compound  case  theory  remark  result
(001)-oriented TiO2/ZrO2 superlattice in the rutile structure  period of 3 + 3 cation planes, relaxed to zero stress, Amm2 symmetry, axes referred to ideal rutile with a ≤ b  DFT (LDA)  not checked against measurements; undoped rutile TiO2 comes out much too soft  mean polar displacement of Ti along a 0.064 Å; mean polar displacement of Ti along b 0.064 Å; mean polar displacement of Ti along c 0.000 Å
rutile TiO2 supercell (8 formula units) containing 2 oxygen vacancies and 2 Sr substituting for Ti  energetically most favorable arrangement found, stress-free (P1), referred to the ideal rutile cell with a ≤ b  DFT-PBEsol  not checked against measurements; the rutile cell is probably only metastable; the rutile cell is partly reconstructed; functionals give different forms of the rutile cell; undoped rutile TiO2 comes out much too soft; includes local shifts around the defects  mean polar displacement of Ti along a 0.051 Å; mean polar displacement of Ti along b 0.016 Å; mean polar displacement of Ti along c 0.058 Å; ionic polarization from formal charges 22.1 μC/cm²
Al-doped rutile TiO2 with 2 Al replacing Ti and 1 O vacancy per 8 formula units  (110) film, biaxial strain ε = -2%, minimum-energy configuration among those sampled, Cm space group, ideal rutile coordinates with a ≤ b  DFT (LDA)  not checked against measurements; undoped rutile TiO2 comes out much too soft; includes local shifts around the defects  mean polar displacement of Ti along a 0.053 Å; mean polar displacement of Ti along b 0.053 Å; mean polar displacement of Ti along c 0.035 Å; ionic polarization from formal charges 16.2 μC/cm²
a (001) superlattice of perovskite SrTiO3 and SrHfO3  1 and 1 cation planes in turn, stress-free, space group Pc, pseudocubic axes a ≤ b  DFT (LDA)  not checked against measurements; its symmetry isn't settled; omits the quantum motion that keeps real SrTiO3 non-polar  mean polar displacement of Ti along a 0.085 Å; mean polar displacement of Ti along b 0.085 Å; mean polar displacement of Ti along c 0.008 Å
TiO2 in the anatase structure with Ti-site substitution of 3 Ge per 8 f.u.  one SQS realization, zero-stress geometry, s.g. P2, axes in the parent anatase setting with a ≤ b  r²SCAN+rVV10  not checked against measurements; includes local shifts around the defects  mean polar displacement of Ti along a 0.003 Å; mean polar displacement of Ti along b 0.003 Å; mean polar displacement of Ti along c 0.000 Å; ionic polarization from formal charges 0.2 μC/cm²
rutile TiO2 with 1 Al for Ti and 1 Ta for Ti in 8 formula units  lowest arrangement found, stress-free, space group Cm, the ideal rutile cell's axes a ≤ b  r²SCAN+rVV10  not checked against measurements; undoped rutile TiO2 comes out much too soft; includes local shifts around the defects  mean polar displacement of Ti along a 0.020 Å; mean polar displacement of Ti along b 0.020 Å; mean polar displacement of Ti along c 0.033 Å
rutile TiO2 supercell (8 formula units) containing 1 interstitial Li plus 1 Y substituting for Ti  energetically most favorable arrangement found, stress-free (P1), referred to the ideal rutile cell with a ≤ b  DFT (LDA)  not checked against measurements; undoped rutile TiO2 comes out much too soft; includes local shifts around the defects  mean polar displacement of Ti along a 0.034 Å; mean polar displacement of Ti along b 0.048 Å; mean polar displacement of Ti along c 0.015 Å
Al-doped rutile TiO2 with 2 Al replacing Ti and 1 O vacancy per 16 formula units  (001) film, biaxial strain ε = -2%, minimum-energy configuration among those sampled, Cm space group, ideal rutile coordinates with a ≤ b  DFT-PBEsol  not checked against measurements; the rutile cell can't hold a distortion that may lower it; functionals disagree on whether it's polar; undoped rutile TiO2 comes out much too soft; includes local shifts around the defects  mean polar displacement of Ti along a 0.032 Å; mean polar displacement of Ti along b 0.032 Å; mean polar displacement of Ti along c 0.008 Å
perovskite SrTiO3 with 2 La for Sr and 2 Al for Ti in 8 formula units  one quasi-random cell, stress-free, space group Amm2, pseudocubic axes a ≤ b ≤ c  r²SCAN+rVV10  not checked against measurements; functionals disagree on whether it's polar; omits the quantum motion that keeps real SrTiO3 non-polar; includes local shifts around the defects  mean polar displacement of Ti along a 0.000 Å; mean polar displacement of Ti along b 0.007 Å; mean polar displacement of Ti along c 0.007 Å; ionic polarization from formal charges 0.7 μC/cm²
perovskite SrTiO3 with 1 Ti replaced by Zr in a supercell of 4 formula units  fully strained (001) epi film on SrRuO3, SG P4, pc axes a ≤ b  r²SCAN+rVV10  not checked against measurements; functionals give different space groups; for one orientation of the dopants; omits the quantum motion that keeps real SrTiO3 non-polar; includes local shifts around the defects  mean polar displacement of Ti along a 0.000 Å; mean polar displacement of Ti along b 0.000 Å; mean polar displacement of Ti along c 0.094 Å
zirconium-alloyed rutile TiO2 containing 1 Zr in place of Ti per 8 formula units  (001) film, +2% epitaxial strain, C2 phase, parent rutile axes a ≤ b  r²SCAN+rVV10  not checked against measurements; functionals disagree on how polar it is; undoped rutile TiO2 comes out much too soft; includes local shifts around the defects  mean polar displacement of Ti along a 0.024 Å; mean polar displacement of Ti along b 0.024 Å; mean polar displacement of Ti along c 0.000 Å
anatase TiO2 supercell of 8 formula units with 2 In and 1 Mo substituting for Ti  lowest-energy config. found, stress σ = 0, s.g. P1, ideal anatase axes a ≤ b  DFT-PBEsol  not checked against measurements; includes local shifts around the defects  mean polar displacement of Ti along a 0.023 Å; mean polar displacement of Ti along b 0.039 Å; mean polar displacement of Ti along c 0.060 Å
CaTiO3 perovskite (2 N_O + 1 O vacancy per 8 f.u.)  lowest-energy configuration found, zero stress, space group P1, pseudocubic axes with a ≤ b ≤ c  DFT-PBEsol  not checked against measurements; includes local shifts around the defects  mean polar displacement of Ti along a 0.015 Å; mean polar displacement of Ti along b 0.033 Å; mean polar displacement of Ti along c 0.035 Å
rutile-phase TiO2  (101) film strained 50% of the way to the lattice of SnO2, space group P1, the ideal rutile cell's axes  DFT-PBEsol  not checked against measurements; undoped rutile TiO2 comes out much too soft  mean polar displacement of Ti along a 0.002 Å; mean polar displacement of Ti along b 0.001 Å; mean polar displacement of Ti along c 0.001 Å; ionic polarization from formal charges 0.4 μC/cm²
Ga-doped rutile TiO2 with 2 Ga replacing Ti and 1 O vacancy per 8 formula units  (110) film, biaxial strain ε = -2%, minimum-energy configuration among those sampled, Cm space group, ideal rutile coordinates with a ≤ b  DFT-PBEsol  not checked against measurements; for one orientation of the dopants; undoped rutile TiO2 comes out much too soft; includes local shifts around the defects  mean polar displacement of Ti along a 0.064 Å; mean polar displacement of Ti along b 0.064 Å; mean polar displacement of Ti along c 0.078 Å
perovskite SrTiO3 with 3 Sr replaced by Ba in a supercell of 4 formula units  lowest arrangement found, (111) film clamped to the lattice of SrRuO3, space group Pm, pseudocubic axes a ≤ b ≤ c  r²SCAN+rVV10  not checked against measurements; for one orientation of the dopants; omits the quantum motion that keeps real SrTiO3 non-polar; includes local shifts around the defects  mean polar displacement of Ti along a 0.073 Å; mean polar displacement of Ti along b 0.076 Å; mean polar displacement of Ti along c 0.076 Å
perovskite BaTiO3 with 5 Ti replaced by Hf in a supercell of 8 formula units  one quasi-random cell, stress-free, space group Amm2, pseudocubic axes a ≤ b ≤ c  DFT-PBEsol  not checked against measurements; its symmetry isn't settled; includes local shifts around the defects  mean polar displacement of Ti along a 0.000 Å; mean polar displacement of Ti along b 0.111 Å; mean polar displacement of Ti along c 0.111 Å
TiO2 in the anatase structure with Ti-site substitution of 1 Sn per 8 f.u.  (101) film at -2% biaxial strain, space group Cm, the ideal anatase cell's axes  DFT (LDA)  not checked against measurements; includes local shifts around the defects  mean polar displacement of Ti along a 0.015 Å; mean polar displacement of Ti along b 0.000 Å; mean polar displacement of Ti along c 0.002 Å; ionic polarization from formal charges 1.1 μC/cm²
perovskite SrTiO3 with 1 Ti replaced by Hf in a supercell of 4 formula units  stress-free, space group P1, pseudocubic axes a ≤ b ≤ c  r²SCAN+rVV10  not checked against measurements; its symmetry isn't settled; omits the quantum motion that keeps real SrTiO3 non-polar; includes local shifts around the defects  mean polar displacement of Ti along a 0.024 Å; mean polar displacement of Ti along b 0.023 Å; mean polar displacement of Ti along c 0.080 Å
anatase TiO2:Er (2 Er replacing Ti, 1 O vacancy, 8-formula-unit cell)  lowest-energy config. found, stress σ = 0, s.g. P1, ideal anatase axes a ≤ b  DFT-PBEsol  not checked against measurements; the anatase cell is probably only metastable; the anatase cell is partly reconstructed; an anion lies between two sites, so this means little; includes local shifts around the defects  mean polar displacement of Ti along a 0.043 Å; mean polar displacement of Ti along b 0.001 Å; mean polar displacement of Ti along c 0.056 Å; ionic polarization from formal charges 13.8 μC/cm²
anatase TiO2:Ca,H (1 Ca replacing Ti, 2 interstitial H, 16-formula-unit cell)  lowest-energy config. found, stress σ = 0, s.g. C2, ideal anatase axes a ≤ b  r²SCAN+rVV10  not checked against measurements; includes local shifts around the defects  mean polar displacement of Ti along a 0.011 Å; mean polar displacement of Ti along b 0.011 Å; mean polar displacement of Ti along c 0.000 Å; ionic polarization from formal charges 1.0 μC/cm²
Mg-doped rutile TiO2 with 1 Mg replacing Ti and 1 O vacancy per 8 formula units  fully strained (110) epilayer on SnO2, lowest-energy configuration sampled, SG P1, axes as in ideal rutile, a ≤ b  DFT-PBEsol  not checked against measurements; for one orientation of the dopants; undoped rutile TiO2 comes out much too soft; includes local shifts around the defects  mean polar displacement of Ti along a 0.059 Å; mean polar displacement of Ti along b 0.047 Å; mean polar displacement of Ti along c 0.048 Å
anatase TiO2 with 1 La for Ti and 1 interstitial H in 16 formula units  lowest arrangement found, stress-free, space group Pm, the ideal anatase cell's axes a ≤ b  r²SCAN+rVV10  not checked against measurements; includes local shifts around the defects  mean polar displacement of Ti along a 0.006 Å; mean polar displacement of Ti along b 0.000 Å; mean polar displacement of Ti along c 0.010 Å; ionic polarization from formal charges 2.8 μC/cm²
RP-phase Sr3Ti2O7  (001) film at +3% biaxial strain, space group Cmc21, the ideal Ruddlesden-Popper cell's axes a ≤ b  DFT-PBEsol  not checked against measurements  mean polar displacement of Ti along a 0.121 Å; mean polar displacement of Ti along b 0.121 Å; mean polar displacement of Ti along c 0.000 Å